Q: What does HSE06 give for Nb11 Os1 [Immm] (at 12 gigapascals)?
A: The calculated energy gap is 0.00 eV.

Task: estimate the HSE06 result for ordered Sn$_{0.125}$Si$_{0.875}$ [I-42m] ((001)-plane biaxial strain: -2%).
Answer: calculated energy gap 0.79 eV